MACE-MPA-0 (machine-learned potential) gives CoInAgCu₂ [No. 63] (remark: doubtful: the cell and its end members may not have kept one structure) an enthalpy of mixing ΔH_mix from the I4/mmm end members CoAg₂Cu₂ and CoIn₂Cu₂ of -41.83 meV/atom.